Q: What does DFT (r2SCAN) give for Nb3B2S2 (P-6m2)?
A: The ΔHf is -0.94 eV per atom.

Task: estimate the a learned potential, quasi-harmonic to first order, on a structure that the potential relaxed and DFT didn't result for LaNiSi (P213, No. 198).
Answer: orientationally averaged coefficient of linear thermal expansion α at 300 K from a machine-learned interatomic potential 9.0 ×10⁻⁶ K⁻¹, mean linear thermal expansion coefficient from 300 to 1000 K predicted by a machine-learning potential 9.6 ×10⁻⁶ K⁻¹, thermodynamic Grüneisen parameter at 300 K computed with a machine-learned interatomic potential 1.36, (∂P/∂T)_V at 300 K from a machine-learned interatomic potential 2.60 MPa/K, MLIP-predicted coefficient of thermal expansion αa at 300 K 9.0 ×10⁻⁶ K⁻¹ and αb (300 K, MLIP) 9.0 ×10⁻⁶ K⁻¹